With HSE06, we obtain for Au3Si [Pmm2] a heat of formation of 0.18 eV per atom.